DFT results

formula  space group  system  theory  remark  result
the reaction CH2CHC* → CHCHC* + H* on N/Ti-terminated TiN(100)  -  -  rev-vdW-DF2  this method missed its lab check  forward barrier E$_{a}$,fwd, referenced to the adsorbed reactant 1.24 eV
amorphous In-Ga-Zn-O (In:Ga:Zn = 1:2:1)  -  O vacancy (charge +1; the missing O was bonded to 3 Ga; nearest metals Ga at 1.8 Å, Ga at 1.9 Å, Ga at 2.1 Å, Zn at 2.7 Å and Ga at 3.6 Å)  LAK on r²SCAN geometries  not checked against measurements; a learned potential made the glass; this form is never the stable one in HSE06  rms width of the whole ESR spectrum from In, Ga and H hyperfine coupling 113.3 mT; second-moment width √M$_{2}$ of the full In, Ga and H ESR hyperfine envelope omitting the nucleus with the largest share of M$_{2}$ 6.2 mT; effective fraction of the ~170-atom cell over which the spin is delocalised (participation ratio) 0.030
InGaZnO$_{4}$ (amorphous, quench rate = 3 K/ps)  -  O atom (bonded to 2 In and 2 Zn; 3.68 Å from the defect) at an O vacancy holding two H (charge 0; as two H on metals; the missing O was bonded to 2 In and 1 Ga; nearest metals Ga at 1.9 Å, In at 2.0 Å, In at 2.5 Å, Zn at 3.1 Å and Ga at 3.4 Å)  HSE06 on r²SCAN geometries  such values missed their lab check; a learned potential made the glass  ¹⁷O C_Q -1.70 MHz
C  Fd-3m  Sb on C's site, charge +1, no free-carrier scattering, 1e20 defects/cm³  HSE06 (partly with r²SCAN force constants) + T-matrix and Boltzmann transport  the same calculation in r2SCAN missed its lab check on dopants that give free carriers; from a small supercell, whose images affect the defect strongly  average phonon-defect scattering rate at 4 THz due to force-constant changes only 0.18 ns⁻¹; average phonon-defect scattering rate at 6 THz due to force-constant changes only 0.97 ns⁻¹; average phonon-defect scattering rate at 8 THz due to force-constant changes only 3.5 ns⁻¹; average phonon-defect scattering rate at 12 THz due to force-constant changes only 28 ns⁻¹; average phonon-defect scattering rate at 16 THz due to force-constant changes only 160 ns⁻¹; average phonon-defect scattering rate at 24 THz due to force-constant changes only 96 ns⁻¹
aqueous-phase reaction SiH(GeH$_{3}$)$_{2}$-SiH$_{3}$ + H2O (Si–Si cleavage, SiGe cluster model)  -  3 further explicit waters, in pure water, direct path with no adduct  r²SCAN-D4/SMD//B3LYP-D4  this method missed its lab check; the change with temperature is unreliable  log10 of the Eyring rate constant per bond (s⁻¹) in pure water at 80 °C -9.7; log10 of the Eyring rate constant per bond (s⁻¹) in pure water at 160 °C -6.9
InGaZnO4 (R3m) with Si on 4% of the In sites (4.9×10²⁰ cm⁻³)  -  crystal with Ga and Zn in separate layers, periodic array of neutral dopants, at the undoped r2SCAN lattice, no spin-orbit coupling  TASK on r²SCAN geometries  not checked against measurements  zone-folding-corrected Fermi velocity ratio v$_{F}$(doped)/v$_{F}$(undoped band) 0.99; Fermi-surface spectral weight of the unfolded band 98 %; Si contribution to the band at the Fermi level 0.5 %; projected weight of the undoped band on the atom to be replaced, at the Fermi surface 1.1 %
GaP (gallium(III) phosphide)  P6$_{3}$mc  1/3[$\bar{1}$$\bar{1}$23](11$\bar{2}$2) slip, between atomic planes 1.23 Å apart  r2SCAN meta-GGA  not checked against measurements  unstable stacking fault energy γ$_{usf}$ with relaxation only normal to the slip plane 2131 mJ/m²; fractional slip displacement at the energy maximum, relaxed only along the plane normal 0.75; ideal shear strength (atoms relaxed only normal to the slip plane) 20.36 GPa
ZrCp(NMe2)3 adsorbed on bare C54-TiSi2(001)  -  coverage 0.64 per nm², intact  r²SCAN+rVV10  the thin slab distorts; the surface is metastable, as it has a lower form; at best metastable, as a reacted form is lower in r2SCAN+rVV10  E$_{def}$,surf 0.88 eV; E(adsorbate in adsorbed geometry) − E(relaxed free adsorbate) 3.06 eV; interaction term of the adsorption energy, with adsorbate and surface in their deformed geometries -6.42 eV; adsorption energy contribution from nonlocal vdW correlation -1.10 eV
HfZrO$_{4}$ (hafnium zirconate)  Pc  manganese dopant on a hafnium site (Mn$_{\mathrm{Hf}}$), an ordered alloy, in its lowest form at each charge  DD-r²SCAN  the supercell may bias an open shell's anisotropy; not checked against measurements  lowest eigenvalue of the elastic dipole tensor in charge state -2, with the Fermi level at the VBM (positive for lattice expansion) 2.0 eV; second-largest principal value of the elastic dipole tensor P$_{ij}$ at q = -2 with the Fermi level at the valence band edge (positive sign for expansion) 9.0 eV; highest principal component of the elastic dipole tensor, P$_{max}$ (charge state -2, Fermi level at the valence band maximum, positive for expansion of the host) 9.7 eV
the gas-phase reaction Pt(MeCp)(CH3)3 → Pt(CH3)3 + MeCp  -  -  PBE0-D3(BJ)  not checked against measurements  molar enthalpy of reaction at 298 K 291.9 kJ/mol; entropy of reaction at 298 K and 1 bar 223 J/(mol K)
amorphous In-Ga-Zn oxide (In:Ga:Zn = 1:3:2)  -  Zn atom (neighbours O at 1.93, 1.97, 2.02 and 2.31 Å; nearest metal Ga at 2.87 Å; 1.96 Å from the defect) at an O vacancy (charge +1; the missing O was bonded to 2 Ga and 1 Zn; nearest metals Ga at 1.7 Å, Ga at 1.8 Å, Zn at 2.0 Å, Ga at 2.7 Å and Zn at 3.4 Å)  HSE06 on r²SCAN geometries  not checked against measurements; a learned potential made the glass; the isotropic part lacks core polarization; this form is never the stable one in HSE06  isotropic value of the ⁶⁷Zn hyperfine A tensor 42.8 MHz; principal ⁶⁷Zn hyperfine coupling constant of smallest magnitude 35.2 MHz; ⁶⁷Zn hyperfine coupling A$_{yy}$ (intermediate-magnitude principal value) 35.5 MHz; largest-magnitude principal value of the ⁶⁷Zn hyperfine tensor 57.7 MHz
added Li atom in a-WO$_{3}$  -  charge +1, Fermi level at mid-gap, mean over cells' lowest sites  r2SCAN meta-GGA  not checked against measurements; a learned potential made the glass; the glass settled further in some cells  incorporation energy with respect to bulk Li -4.72 eV; E$_{sol}$ (ref. free Li atom) -6.29 eV
ZrO$_{2}$($\bar{1}$11) (monoclinic, hydroxylated, bridging OH at 4.5 nm⁻²)  -  surface O atom (bonded to 2 H and Zr; donating 2 H bonds to O; 0.6 Å above the adsorbate-free surface's top heavy atom) beside reacted HCOOH (split into CHO2 (on Zr) and H (on O)), coverage 0.75 per nm²  r²SCAN+rVV10  other products may be lower  O-H bond distance 0.98 Å; O-Zr bond distance 2.34 Å; shortest H···O distance as hydrogen-bond donor 1.83 Å
tetragonal HfO$_{2}$ (P42/nmc) with Zr on 25% of cation sites in a layer-by-layer filling of adjacent cation planes normal to the polar phase's b axis  -  stress-free, Hf24Zr8O64 cell  DFT-LDA  not checked against measurements  orientationally averaged ε$_{∞}$ 5.32
amorphous TiO$_{2}$ surface with an OH density of 4.1 nm⁻²  -  reaction [C2H5O]* + Ru(tmm)(CO)3 → [C2H5O]Ru(tmm)(CO)2* + CO (Ru(tmm)(CO)3 = tricarbonyl(trimethylenemethane)ruthenium) at a full inhibitor layer of ethanol (bound by EtOH + OH* → C2H5O* + H2O; 4.1 per nm²), less one molecule per cell,, 1.46 nm² cell  optB88-vdW//r²SCAN+rVV10  not checked against measurements; an unconfirmed saddle; one patch of a glass that a learned potential made  saddle-point energy relative to the isolated reactants 0.82 eV; barrier height measured from the adsorbed state 1.63 eV
gaseous RuH(PF3)4⁺  -  singlet, cation of: hydridotetrakis(trifluorophosphine)ruthenium  ωB97X-D3(BJ)  -  max. bond angle P-Ru-P 175 deg
surface dissociation step Al(CH$_{3}$)I* + * → Al(CH$_{3}$)* + I* on Al/Sc-terminated Al$_{3}$Sc(111)  -  -  r²SCAN+rVV10//rev-vdW-DF2  this method puts whole depositions too far uphill  reaction energy with each species adsorbed separately -0.20 eV
Sr$_{3}$Ti$_{2}$O$_{7}$:Hf (Ruddlesden-Popper structure, 2 Hf in place of Ti per 2 f.u.)  -  lowest arrangement found, stress-free, space group Cc  r²SCAN+rVV10  not checked against measurements  Ti effective coordination number 5.8; maximum deviation of titanium from its ideal crystallographic position 0.10 Å; average distance from Hf to its bonded neighbors 2.058 Å; minimum bond length around Hf 2.038 Å; Hf effective coordination number 6; maximum deviation of hafnium from its ideal crystallographic position 0.04 Å
β-Si3N4(0001) with 6.0 OH and 6.0 NH per nm²  -  reaction O-H* + Ru(EtCp)2 → O-Ru(EtCp)* + EtCpH (Ru(EtCp)2 = bis(ethylcyclopentadienyl)ruthenium) at a full inhibitor layer of bis(dimethylamino)dimethylsilane (bound by SiMe2(NMe2)2 + H* → SiC4H12N* + C2H7N; 2.0 per nm²), less one molecule per cell,, 1.50 nm² cell  ωB97M-V//r²SCAN+rVV10  not checked against measurements; the slab has a lower form  reaction energy from the separated reactants to the adsorbed products 0.37 eV; energy of the separated products relative to the separated reactants 1.97 eV
rhombohedral molybdenum(IV) sulfide  -  sodium dopant on a molybdenum site (Na$_{\mathrm{Mo}}$), with the pure elements as reservoirs  HSE06 hybrid DFT  a hybrid suits this metal reservoir poorly; not checked against measurements  formation energy with the Fermi level at midgap 5.65 eV; ground-state defect charge for E$_{F}$ − E$_{V}$ = E$_{g}$/2 -1 e; defect formation energy at the valence band maximum (q = 0) 6.23 eV; defect formation energy at the valence band maximum (q = -1) 6.32 eV; defect formation energy at the valence band maximum (q = -2) 7.07 eV; defect formation energy at the valence band maximum (q = -3) 8.31 eV
free-standing 2H-WSe$_{2}$ monolayer with an Cr interstitial inside the layer  -  -  r²SCAN+rVV10+SOC  the same atoms are lower as another defect; such values missed their lab check  (0/-1) charge transition level above the VBM 1.40 eV; (0/-1) charge transition level below the CBM 0.01 eV; vacuum-referenced (0/-1) charge transition level -3.69 eV
coincidence interface of tetragonal MoSi2(110) with Si-terminated 3C-SiC(111)  -  matched at 4:9 surface cells, rotated by 0.1°, SiC strained by -2% and -2.3%  RPBE  the same calculation in r2SCAN missed its lab check; an idealized interface  adhesion energy 2.97 J/m2
interstitial O in a stack of monoclinic HfO$_{2}$(001) sandwiched between TaN(001) electrodes  -  3.4 Å inside the electrode from interface 1, 7.5×10¹³ per cm²  r2SCAN meta-GGA  one site in one model; unstable Bader basins  atoms-in-molecules (AIM) net charge on the oxygen atom -1.29 e
intermediate of the gas-phase oxidative addition RhCp(CO) + CH4 → RhH(CH3)Cp(CO)  -  singlet, with both the old and the new bonds  PBE0-D3(BJ)//ωB97X-D3(BJ)  not checked against measurements  enthalpy minus the summed enthalpies of the isolated reactants, all at 298 K -50.0 kJ/mol
isolated neutral As–Y diatomic system  -  lowest electronic state found, head-on collision, by centre-of-mass energy  scalar-relativistic r²SCAN  not checked against measurements  distance of closest approach at 1 eV 1.902 Å; distance of closest approach at 3 eV 1.823 Å; distance of closest approach at 10 eV 1.641 Å; distance of closest approach at 30 eV 1.403 Å; distance of closest approach at 100 eV 1.113 Å; distance of closest approach at 300 eV 0.851 Å
amorphous Ga-Zn oxide (Ga:Zn = 5:1)  -  O atom (bonded to 3 Ga; 3.12 Å from the defect) at an O vacancy holding two H (charge 0; as two H on metals; the missing O was bonded to 3 Ga; nearest metals Ga at 1.6 Å, Ga at 2.0 Å, Ga at 2.1 Å, Ga at 3.5 Å and Ga at 3.5 Å)  HSE06 on r²SCAN geometries  such values missed their lab check; a learned potential made the glass  ¹⁷O C_Q 5.50 MHz
amorphous In-Ga-Zn oxide (In:Ga:Zn = 3:1:2)  -  O atom (neighbours Ga at 1.86 Å (which has 4 O), Ga at 1.88 Å (4 O), Ga at 1.89 Å (3 O); 3.09 Å from the defect) at an O vacancy holding one H (charge 0; as H on metal; the missing O was bonded to 3 In and 1 Ga; nearest metals Zn at 1.7 Å, Ga at 1.8 Å, In at 2.5 Å, Zn at 2.9 Å and Zn at 3.5 Å)  HSE06 on r²SCAN geometries  a learned potential made the glass; this form is never the stable one in HSE06  s-orbital spin population in the atom's PAW sphere 0.007 electrons; p-projected spin density integrated over the atomic PAW sphere 0.042 electrons
reaction Al(CH3CH(CH2)CH3)(Cp)* → Al(CH3CH(CH2)CH3)* + (Cp)* on Al-terminated RuAl(100)  -  -  r²SCAN+rVV10//rev-vdW-DF2  the same calculation in rev-vdW-DF2 missed its lab check  forward barrier E$_{a}$,fwd, referenced to the adsorbed reactant 0.82 eV
alpha-gallium(III) nitride  -  complex of an iron dopant on a gallium site and a gallium-site vacancy (Fe$_{\mathrm{Ga}}$–V$_{\mathrm{Ga}}$), charge -3, spin 5/2, about C1 symmetry, nucleus: N with 1 Fe at 1.83 Å and 2 Ga at 1.85 to 1.86 Å, 1.83 Å from the atom with the most spin  DD-PBE0 on HSE06 geometries  -  isotropic hyperfine parameter A$_{iso}$ of ¹⁴N 6.67 MHz; ¹⁴N anisotropic hyperfine constant b (A∥ = a + 2b) 1.46 MHz; C$_{Q}$(¹⁴N) 1.22 MHz; Voronoi spin population of the atom 0.365 electrons
an isolated pair of neutral H and Ne atoms  -  lowest electronic state found, classical scattering by the repulsive part of the potential, by centre-of-mass energy  scalar-relativistic LDA  not checked against measurements  elastic momentum-transfer cross section Q$_{m}$ at 100 eV 0.406 Å²; elastic momentum-transfer cross section Q$_{m}$ at 300 eV 0.170 Å²; elastic momentum-transfer cross section Q$_{m}$ at 1000 eV 0.0476 Å²
SiI$_{2}$OCH$_{3}$* on Si-terminated HfSi(210) (cell axes b < c < a)  -  -  rev-vdW-DF2  -  shortest O–Hf bond length between adsorbate and surface 2.24 Å; shortest Si–Hf bond length between adsorbate and surface 2.63 Å; shortest I–Hf bond length between adsorbate and surface 3.00 Å; d(C–H) in the adsorbate 1.10 Å; d(C–O) in the adsorbate 1.45 Å; d(O–Si) in the adsorbate 1.76 Å
CF$_{4}$_ads on cobalt (0001)  -  -  optB88-vdW//rev-vdW-DF2  the same calculation in rev-vdW-DF2 missed its lab check  adsorption energy ΔE$_{ads}$ (exothermic negative) -0.21 eV; ΔE$_{f}$ (vs. HF(g), CH$_{4}$(g), H$_{2}$(g)) 2.24 eV